Simulation summary

We ran HSE06-D3(BJ)//r2SCAN+rVV10 on the reaction O-InMe2* + MeNH2 → O-InMe(NHMe)* + CH4 (co-reactant's ligand exchange; following O-H* + InMe3 → O-InMe2* + CH4; the grafted In is bonded to one O and one OH of the surface) on (101) surface of α-cristobalite SiO<sub>2</sub> with 4.9 Q³ silanols per nm² (simulation box cross-sectional area: 1.63 nm2) (remark: r2SCAN+rVV10 missed its lab check on barriers) and found that its ΔE‡ relative to the adsorbed reactants is 1.29 eV and its transition-state energy relative to the separated reactants is 0.22 eV.